{"formula": "a-InGaZnO4 (cooling rate 270 K/ps)", "case": "Zn atom (with a share of the trapped electrons; neighbours O at 1.90, 1.97 and 2.48 Å; nearest metal Zn at 2.68 Å; 1.4 Å from the defect) at an O vacancy (charge 0; the missing O was bonded to 1 In and 2 Zn; nearest metals Zn at 1.4 Å, In at 1.7 Å, Zn at 1.8 Å, In at 3.2 Å and Zn at 3.5 Å)", "xc": "r²SCAN ΔSCF", "remark": "not checked against measurements; a learned potential made the glass; the structure isn't a minimum in HSE06", "Zn 2p chemical shift in binding energy, referenced to the average of all Zn sites in the defect-free film [eV]": 0.46}